DFT results

Within DFT (r2SCAN), polar orthorhombic (Pca21) HfO2 with Y on 3.12% of the cation sites, Sc on 3.12% of the cation sites and compensating vacancies on 1.56% of the O sites (stress-free, one quasi-random Hf30YScO63 cell, uniform polarization reversal with the polar and spacer layers swapping roles) (remark: not checked against measurements) is found to have an energy of the reversed state relative to the start, with the dopants left in place of 16.6 meV per formula unit and a spontaneous polarization (half the charge switched along c) of 48.7 μC/cm².

polar orthorhombic (Pca21) Hf0.5Zr0.5O2 with Mg on 3.12% of the cation sites and compensating vacancies on 1.56% of the O sites (stress-free, one quasi-random Zr16Hf15MgO63 cell, uniform polarization reversal with the polar and spacer layers swapping roles) was studied in DFT-PBEsol (remark: not checked against measurements), where its energy of the reversed state relative to the start, with the dopants left in place equals 18.4 meV per formula unit and its spontaneous polarization (half the charge switched along c) equals 50.8 μC/cm².

polar orthorhombic (Pca21) HfO2 with Ni on 3.12% of the cation sites and compensating vacancies on 1.56% of the O sites (stress-free, one quasi-random Hf31NiO63 cell, uniform polarization reversal with the polar and spacer layers swapping roles) was studied in DFT (r2SCAN) (remark: not checked against measurements), where its energy of the reversed state relative to the start, with the dopants left in place equals 20.1 meV per formula unit and its spontaneous polarization (half the charge switched along c) equals 48.4 μC/cm².

Within DFT (LDA), HfO2 (polar orthorhombic, No. 29) doped with La on 12.5% of cation sites and F on 6.25% of anion sites (stress-free, one quasi-random Hf28La4O60F4 cell, uniform polarization reversal with the polar and spacer layers swapping roles) (remark: not checked against measurements) is found to have an energy of the reversed state relative to the start, with the dopants left in place of 73.3 meV per formula unit and a spontaneous polarization (half the charge switched along c) of 46.4 μC/cm².

Within DFT-PBEsol, polar orthorhombic Hf0.75Zr0.25O2 (S.G. 29, Pca21), 4.69% O site vacancies, uncompensated (stress-free, one quasi-random Hf24Zr8O61 cell, uniform polarization reversal with the polar and spacer layers swapping roles) (remark: not checked against measurements; an electronic state is unsure) is found to have an energy of the reversed state relative to the start, with the dopants left in place of 9.9 meV per formula unit.

wz-Al0.67Sc0.33N:Zn,Ti with 4.17% Zn and 4.17% Ti as percentages of all cation sites (stress-free, one quasi-random Al28Sc16Ti2Zn2N48 cell, uniform polarization reversal through the layered hexagonal structure) was studied in r2SCAN+rVV10 (remark: not checked against measurements), where its energy of the reversed state relative to the start, with the dopants left in place equals 7.4 meV per formula unit and its spontaneous polarization (half the charge switched along c) equals 108.1 μC/cm².

Within DFT (r2SCAN), polar orthorhombic (space group No. 29) HfO2 co-substituted with La (3.12% of cation sites) and Sc (3.12% of cation sites) plus compensating O-site vacancies (1.56% of O sites) (stress-free, one quasi-random Hf30LaScO63 cell, uniform polarization reversal with the polar and spacer layers swapping roles) (remark: not checked against measurements) is found to have an energy of the reversed state relative to the start, with the dopants left in place of 15.9 meV per formula unit and a spontaneous polarization (half the charge switched along c) of 47.0 μC/cm².

Within DFT (r2SCAN), polar orthorhombic (Pca21) ZrO2 with Sr on 3.12% of the cation sites and compensating vacancies on 1.56% of the O sites ((001) film at 0% biaxial strain, one quasi-random Zr31SrO63 cell, uniform polarization reversal through the tetragonal structure) (remark: not checked against measurements) is found to have an energy of the reversed state relative to the start, with the dopants left in place of 23.8 meV per formula unit and a spontaneous polarization (half the charge switched along c) of 46.3 μC/cm².

polar orthorhombic (Pca21) HfO2 with Y on 12.5% of the cation sites and Nb on 12.5% of the cation sites (stress-free, one quasi-random Hf24Y4Nb4O64 cell, uniform polarization reversal with the polar and spacer layers swapping roles) was studied in DFT (r2SCAN) (remark: not checked against measurements), where its energy of the reversed state relative to the start, with the dopants left in place equals -6.3 meV per formula unit and its spontaneous polarization (half the charge switched along c) equals 50.1 μC/cm².

Hf0.5Zr0.5O2 (polar orthorhombic, No. 29) doped with V on 6.25% of cation sites and N on 3.12% of anion sites (stress-free, one quasi-random Hf15Zr15V2O62N2 cell, uniform polarization reversal with the polar and spacer layers swapping roles) was studied in DFT (LDA) (remark: not checked against measurements), where its energy of the reversed state relative to the start, with the dopants left in place equals 16.8 meV per formula unit and its spontaneous polarization (half the charge switched along c) equals 52.2 μC/cm².

Y-doped polar orthorhombic (Pca2_1) HfO2 with Y on 6.25% of cation sites, compensating vacancies on 1.56% and uncompensated vacancies on 3.12% of the O sites (stress-free, one quasi-random Hf30Y2O61 cell, uniform polarization reversal with the polar and spacer layers swapping roles) was studied in r2SCAN+rVV10 (remark: not checked against measurements; an electronic state is unsure), where its energy of the reversed state relative to the start, with the dopants left in place equals 18.2 meV per formula unit.

Within DFT-PBEsol, polar orthorhombic (space group No. 29) HfO2 co-substituted with La (3.12% of cation sites) and Al (3.12% of cation sites) plus compensating O-site vacancies (1.56% of O sites) (stress-free, one quasi-random Hf30LaAlO63 cell, uniform polarization reversal with the polar and spacer layers swapping roles) (remark: not checked against measurements) is found to have an energy of the reversed state relative to the start, with the dopants left in place of 17.3 meV per formula unit and a spontaneous polarization (half the charge switched along c) of 48.3 μC/cm².

polar orthorhombic (space group No. 29) Hf0.5Zr0.5O2 co-substituted with Gd (3.12% of cation sites) and Sc (3.12% of cation sites) plus compensating O-site vacancies (1.56% of O sites) (stress-free, one quasi-random Hf15Zr15GdScO63 cell, uniform polarization reversal with the polar and spacer layers swapping roles) was studied in r2SCAN+rVV10 (remark: not checked against measurements), where its energy of the reversed state relative to the start, with the dopants left in place equals 11.1 meV per formula unit and its spontaneous polarization (half the charge switched along c) equals 48.7 μC/cm².

the polar Pca2₁ phase of HfO2 with 6.25 cat.% Si ((001) film at +1% biaxial strain, one quasi-random Hf30Si2O64 cell, uniform polarization reversal with the polar and spacer layers swapping roles) was studied in DFT (LDA) (remark: not checked against measurements; the polar phase is strongly distorted), where its energy of the reversed state relative to the start, with the dopants left in place equals -1.9 meV per formula unit and its spontaneous polarization (half the charge switched along c) equals 40.0 μC/cm².

Within r2SCAN+rVV10, GaN (wurtzite), Sb content 4.17% of cation sites (stress-free, one quasi-random Ga46Sb2N48 cell, uniform polarization reversal through the layered hexagonal structure) (remark: not checked against measurements) is found to have an energy of the reversed state relative to the start, with the dopants left in place of 0.0 meV per formula unit and a spontaneous polarization (half the charge switched along c) of 128.8 μC/cm².

polar orthorhombic HfO2 doped with 75% Zr (cation-site basis), dopant-ordered by filling adjacent cation planes perpendicular to the Pca2_1 c axis in turn (stress-free, Zr24Hf8O64 cell, uniform polarization reversal with the polar and spacer layers swapping roles) was studied in DFT-PBEsol (remark: not checked against measurements), where its energy of the reversed state relative to the start, with the dopants left in place equals 0.0 meV per formula unit and its spontaneous polarization (half the charge switched along c) equals 54.4 μC/cm².

Within DFT (r2SCAN), polar orthorhombic (Pca21) Hf0.5Zr0.5O2 with Gd on 6.25% of the cation sites and Ta on 6.25% of the cation sites (stress-free, one quasi-random Hf14Zr14Gd2Ta2O64 cell, uniform polarization reversal with the polar and spacer layers swapping roles) (remark: not checked against measurements) is found to have an energy of the reversed state relative to the start, with the dopants left in place of -2.9 meV per formula unit and a spontaneous polarization (half the charge switched along c) of 51.2 μC/cm².

polar orthorhombic HfO2 (space group 29) with cation-site Mg at 3.12% and compensating O vacancies on 1.56% of the O sublattice ((111) film at +3% biaxial strain, one quasi-random Hf31MgO63 cell, uniform polarization reversal with the polar and spacer layers swapping roles) was studied in DFT-PBEsol (remark: not checked against measurements), where its energy of the reversed state relative to the start, with the dopants left in place equals 9.1 meV per formula unit and its spontaneous polarization (half the charge switched along c) equals 42.0 μC/cm².

Within DFT-PBEsol, polar orthorhombic HfO2 doped with 25% Zr (cation-site basis), dopant-ordered by filling adjacent cation planes perpendicular to the Pca2_1 c axis in turn (stress-free, Hf24Zr8O64 cell, uniform polarization reversal with the polar and spacer layers swapping roles) (remark: not checked against measurements) is found to have an energy of the reversed state relative to the start, with the dopants left in place of 0.0 meV per formula unit and a spontaneous polarization (half the charge switched along c) of 54.4 μC/cm².

Within DFT (r2SCAN), polar orthorhombic (Pca21) Hf0.5Zr0.5O2 with Y on 6.25% of the cation sites and compensating vacancies on 1.56% of the O sites ((001) film at 0% biaxial strain, one quasi-random Hf15Zr15Y2O63 cell, uniform polarization reversal with the polar and spacer layers swapping roles) (remark: not checked against measurements) is found to have an energy of the reversed state relative to the start, with the dopants left in place of 16.5 meV per formula unit and a spontaneous polarization (half the charge switched along c) of 46.6 μC/cm².

polar orthorhombic ZrO2 (space group 29) with cation-site Sc at 6.25% and compensating O vacancies on 1.56% of the O sublattice ((111) film at -3% biaxial strain, one quasi-random Zr30Sc2O63 cell, uniform polarization reversal through the tetragonal structure) was studied in r2SCAN+rVV10 (remark: not checked against measurements), where its energy of the reversed state relative to the start, with the dopants left in place equals -2.4 meV per formula unit, its spontaneous polarization (half the charge switched along c) equals 52.9 μC/cm² and its spontaneous polarization (normal to the film) equals 31.9 μC/cm².

Within DFT (r2SCAN), Sc-doped polar orthorhombic (Pca2_1) Hf0.5Zr0.5O2 with Sc on 6.25% of cation sites, compensating vacancies on 1.56% and uncompensated vacancies on 3.12% of the O sites (stress-free, one quasi-random Hf15Zr15Sc2O61 cell, uniform polarization reversal with the polar and spacer layers swapping roles) (remark: not checked against measurements) is found to have an energy of the reversed state relative to the start, with the dopants left in place of 23.1 meV per formula unit and a spontaneous polarization (half the charge switched along c) of 50.9 μC/cm².

Within DFT-PBEsol, cation-codoped polar orthorhombic Hf0.5Zr0.5O2 containing Lu (12.5% of cation sites) and Ta (12.5% of cation sites) (stress-free, one quasi-random Hf12Zr12Lu4Ta4O64 cell, uniform polarization reversal with the polar and spacer layers swapping roles) (remark: not checked against measurements) is found to have an energy of the reversed state relative to the start, with the dopants left in place of -5.5 meV per formula unit and a spontaneous polarization (half the charge switched along c) of 54.1 μC/cm².

Within r2SCAN+rVV10, ZrO2 (polar orthorhombic, No. 29) doped with Ga on 3.12% of cation sites and F on 1.56% of anion sites (stress-free, one quasi-random Zr31GaO63F cell, uniform polarization reversal with the polar and spacer layers swapping roles) (remark: not checked against measurements) is found to have an energy of the reversed state relative to the start, with the dopants left in place of 15.4 meV per formula unit and a spontaneous polarization (half the charge switched along c) of 50.1 μC/cm².

the polar Pca2₁ phase of ZrO2 with 18.8 cat.% Sn (stress-free, one quasi-random Zr26Sn6O64 cell, uniform polarization reversal with the polar and spacer layers swapping roles) was studied in DFT (LDA) (remark: not checked against measurements), where its energy of the reversed state relative to the start, with the dopants left in place equals -1.9 meV per formula unit and its spontaneous polarization (half the charge switched along c) equals 50.0 μC/cm².

polar orthorhombic HfO2 (space group 29) with cation-site Ca at 3.12% and compensating O vacancies on 1.56% of the O sublattice ((111) film at 0% biaxial strain, one quasi-random Hf31CaO63 cell, uniform polarization reversal with the polar and spacer layers swapping roles) was studied in DFT (r2SCAN) (remark: not checked against measurements), where its energy of the reversed state relative to the start, with the dopants left in place equals 17.2 meV per formula unit and its spontaneous polarization (half the charge switched along c) equals 48.4 μC/cm².

polar orthorhombic (space group No. 29) ZrO2 co-substituted with La (3.12% of cation sites) and Al (3.12% of cation sites) plus compensating O-site vacancies (1.56% of O sites) (stress-free, one quasi-random Zr30LaAlO63 cell, uniform polarization reversal with the polar and spacer layers swapping roles) was studied in DFT (LDA) (remark: not checked against measurements), where its energy of the reversed state relative to the start, with the dopants left in place equals 18.5 meV per formula unit and its spontaneous polarization (half the charge switched along c) equals 49.9 μC/cm².

the polar Pca2₁ phase of ZrO2 with 6.25 cat.% Ti ((001) film at +2% biaxial strain, one quasi-random Zr30Ti2O64 cell, uniform polarization reversal with the polar and spacer layers swapping roles) was studied in DFT (r2SCAN) (remark: not checked against measurements), where its energy of the reversed state relative to the start, with the dopants left in place equals 0.0 meV per formula unit and its spontaneous polarization (half the charge switched along c) equals 37.3 μC/cm².

Within DFT (r2SCAN), cation-codoped polar orthorhombic HfO2 containing Y (3.12% of cation sites) and Nb (3.12% of cation sites) (stress-free, one quasi-random Hf30YNbO64 cell, uniform polarization reversal with the polar and spacer layers swapping roles) (remark: not checked against measurements) is found to have an energy of the reversed state relative to the start, with the dopants left in place of 0.5 meV per formula unit and a spontaneous polarization (half the charge switched along c) of 51.8 μC/cm².

polar orthorhombic ZrO2 (space group 29) with cation-site Ca at 3.12% and compensating O vacancies on 1.56% of the O sublattice ((001) film at +2% biaxial strain, one quasi-random Zr31CaO63 cell, uniform polarization reversal through the tetragonal structure) was studied in DFT-PBEsol (remark: not checked against measurements; the tetragonal structure is no minimum here, so the path may pass by others), where its energy of the reversed state relative to the start, with the dopants left in place equals 9.3 meV per formula unit and its spontaneous polarization (half the charge switched along c) equals 42.4 μC/cm².

Pca2₁ HfO2 with Ce on 12.5% of cation sites, the dopants filling neighbouring cation planes one after another along b (stress-free, Hf28Ce4O64 cell, uniform polarization reversal with the polar and spacer layers swapping roles) was studied in DFT (r2SCAN) (remark: not checked against measurements), where its energy of the reversed state relative to the start, with the dopants left in place equals 0.0 meV per formula unit and its spontaneous polarization (half the charge switched along c) equals 46.1 μC/cm².

AlN (wurtzite), Sc content 41.7% of cation sites (stress-free, one quasi-random Al28Sc20N48 cell, uniform polarization reversal through the layered hexagonal structure) was studied in DFT (LDA) (remark: not checked against measurements), where its energy of the reversed state relative to the start, with the dopants left in place equals -2.4 meV per formula unit.